Computed values

With transition-state theory on optB88-vdW//r2SCAN+rVV10 (no better than guessing on published processes), we obtain for the initial uptake of (2,4-dimethylpentadienyl)(ethylcyclopentadienyl)ruthenium after the inhibitor trimethoxy(propyl)silane (100 Pa; a layer with a one-molecule gap in each cell wherever it stays) on clean TiN(100) vs. amorphous Si3N4 (4.3 NH2/nm², 4.3 NH/nm²) (precursor pressure of 10 Pa) (remark: r2SCAN+rVV10 missed its lab check on sticking probabilities; first steps on ideal surfaces, not a film's selectivity; one patch of a glass that a learned potential made; the limits are for a further step that takes 1 s or no time; the slab has a lower form; this approach missed its lab check on selectivity) a lower bound on log₁₀(r_TiN(100)/r_Si3N4) at 250 °C of 4.9, a lower bound on log₁₀(r_TiN(100)/r_Si3N4) at 350 °C of 1.1, an upper estimate of the log10 relative uptake rate, TiN (100) versus Si3N4, at 250 °C of 6.7 and an upper estimate of the log10 relative uptake rate, TiN (100) versus Si3N4, at 350 °C of 4.6.